Calculated properties

Fe2 Ni1 W2 (Cmmm); PBEsol (remark: doubtful: the cell and its end members may not have kept one structure); enthalpy of mixing ΔH_mix from the Fmmm end members Fe4Ni and W4Ni: 36.84 meV atom⁻¹